1. CaSc5S6 (C2/m): DFT-r2SCAN principal EFG component V_zz at the Ca site -0.17 ×10²¹ V/m², EFG asymmetry parameter η at the Ca site 0.00, absolute value of the nuclear quadrupole coupling constant of calcium 0.171 MHz, highest pure quadrupole resonance frequency of calcium 0.037 MHz